Crystal	Space group	Case	Method	Remark	Result
As dangling bond (backed by two Ga) with added Cl near the interface of Al2O3 on As-terminated GaAs(001)	-	0.7 Å into the GaAs from interface 1, the upper As-terminated (001) face of GaAs against Al2O3	HSE06 hybrid DFT	one site in one model; the passivant doesn't stay bonded at the defect; the defect moves or rebonds away from this site	net spin moment, q = 0 0.00 Bohr magnetons; shortest interatomic distance from the Cl atom to a bonded neighbour, Al, charge state 0 2.32 Å; q_IAO(Cl), charge state 0 -0.33 e
α-quartz silicon(IV) oxide	-	Al interstitial migration, path: the lowest for long-range travel along one line, charge +3	r2SCAN meta-GGA	a rival form or path lies close; not checked against measurements	lowest eigenvalue of the saddle-point elastic dipole tensor relative to the orientation-averaged ground state (positive for lattice expansion) -5.0 eV; middle principal value of the elastic dipole difference between the transition state and the orientational average of the ground state, positive for expansion -1.0 eV; ΔP_max, largest principal elastic dipole of the transition state after subtracting the orientation-averaged ground-state dipole (positive for dilatation of the crystal) 2.3 eV
o-phase Hf0.5Zr0.5O2 MIM stack (TiN(111) electrodes, O excess of 5.6 atoms nm⁻²)	-	O atom (bonded to 1 Al at 1.94 Å, 2 Zr at 2.11 to 2.34 Å and 1 Hf at 2.16 Å; bonded to the added Al; 3.6 Å into the orthorhombic Hf0.5Zr0.5O2 from the electrode's outer plane that the polarization points towards) at Al on Hf's site (3.1 Å into the orthorhombic Hf0.5Zr0.5O2 from the electrode's outer plane that the polarization points towards) in a stack	r2SCAN meta-GGA	one small model of the interface; the oxide has a head-to-head domain wall	ground-state Bader charge of O -1.45 e
the gas-phase dissociative electron attachment e⁻ + RhCp(C2Me2)(CO) → Rh(C2Me2)(CO)⁻ + Cp	-	C2Me2: 2-butyne	B2GP-PLYP-D3(BJ)//ωB97X-D3(BJ)	not checked against measurements	minimum energy thermochemically required for the reaction at 0 K 1.82 eV
gas-phase dissociation SiH(OMe)3 → Si(OMe)3 + H	-	-	B2GP-PLYP-D3(BJ)//ωB97X-D3(BJ)	not checked against measurements	BDE(0 K) 4.04 eV
wurtzite-type AlN with magnesium substituted on 16.7% and titanium on 16.7% of the cation sites	-	(0001) film at -1% biaxial strain, one quasi-random Al32Mg8Ti8N48 cell	DFT-LDA	not checked against measurements	lattice parameter a 3.137 Å; lattice parameter c 5.008 Å
the reaction TaBr5(g) + 7/3 [AlI3]2(g) + 7 H2(g) → Al3Ta(s) + 5/3 AlBr3(g) + 14 HI(g)	-	-	RPBE//rev-vdW-DF2	this method missed its lab check, putting depositions too far uphill	electronic reaction energy ΔE_r 11.59 eV; Gibbs reaction energy at 200 °C, all gases at 1 bar each 7.26 eV; Gibbs reaction energy at 300 °C, all gases at 1 bar each 6.46 eV; Gibbs reaction energy at 400 °C, all gases at 1 bar each 5.69 eV
AlCl3 adsorbed on graphite(0001)	-	coverage 0.77 per nm², intact	rev-vdW-DF2//r2SCAN+rVV10	not checked against measurements; counts from the monomer, though the vapour can be largely dimers	adsorption energy E_ads (negative = exothermic) -0.52 eV
single chlorine atom adsorbed on the clean α-Al2O3(0001) surface	-	coverage 0.73 per nm²	RPBE-D3//r2SCAN+rVV10	not checked against measurements; the gap nearly closes, so it's sensitive to the cell and method	adsorption energy E_ads (negative = exothermic) -1.96 eV; adsorption energy per half Cl2 molecule consumed, free Cl2 as reference -0.66 eV
pristine Mo(110)	-	reaction SiMe3(NHSiMe3) → C6H18NSi2* + H* (by C-H scission; SiMe3(NHSiMe3) = hexamethyldisilazane), 1.12 nm² cell	r2SCAN+rVV10	not checked against measurements	reaction energy to the adsorbed products relative to the separated reactants (annealed surface) -2.24 eV
isolated neutral Ca–Ca diatomic system	-	lowest electronic state found, relative to the separate atoms	scalar-relativistic CCSD(T)	not checked against measurements	V(r = 2.2 Å) 4.018 eV; V(r = 2.4 Å) 3.102 eV; V(r = 2.6 Å) 2.275 eV; V(r = 2.8 Å) 1.676 eV; V(r = 3 Å) 1.002 eV
ruthenium monoaluminide	Pm-3m, cubic	unsupported (110) film with a thickness of 0.63 nm, made, 3 atomic layers, with 7.9 O atoms/nm² adsorbed in an ordered layer on the top face	r2SCAN meta-GGA	magnetic here, unlike the bulk, perhaps spuriously; functionals differ widely on its moments	DOS at E_F per conductor atom 0.682 states/(eV atom)